When a neutral Ge-on-Sb antisite (site 1 of 2) in hexagonal GeSb4Te7 in P-3m1 (36-atom cell, from the pure elements) is calculated with optB88-vdW (remark: doubtful: it includes the strain energy of another functional's geometry), the defect formation energy is 0.07 eV.
We ran DFT-r2SCAN on an In2NSb(11-20) slab in R3m (d_slab = 5.8 Å) and found that its density of states within about 0.2 eV of the Fermi level is 0.171 states/eV per atom.